{"formula": "isolated slab with 4 metal-atom layers built from bulk ferroelectric Pca21 Hf₀.₅Zr₀.₅O₂ in the (101) orientation", "case": "P ∥ c, alternating Hf/Zr planes, 1 × (OH⁻ on the P+ face, H⁺ on the P− face) adsorbed per 37 Å²", "xc": "PBEsol on r²SCAN+rVV10 geometries", "remark": "not checked against measurements; sensitive to the arrangement of H", "vacuum level at the polarization's positive face minus that at its negative face [eV]": -0.24}
{"formula": "isolated slab with 8 metal-atom layers built from bulk ferroelectric Pca21 HfO₂ in the (101) orientation", "case": "c as polar axis, positive polar surface functionalized with NH₂⁻ and negative one with H⁺, areal density 1 per 36 Å² each", "xc": "PBEsol on r²SCAN+rVV10 geometries", "remark": "not checked against measurements; sensitive to the arrangement of H", "vacuum level at the polarization's positive face minus that at its negative face [eV]": 0.30}
{"formula": "isolated slab with 5 metal-atom layers built from bulk ferroelectric Pca21 ZrO₂ in the (111) orientation", "case": "polarization along c, per 46 Å² cell: 2 H₂O on each side, 1 H⁺ removed from the positive side and added to the negative side", "xc": "r²SCAN on r²SCAN+rVV10 geometries", "remark": "not checked against measurements; sensitive to the arrangement of H", "vacuum level at the polarization's positive face minus that at its negative face [eV]": -0.48}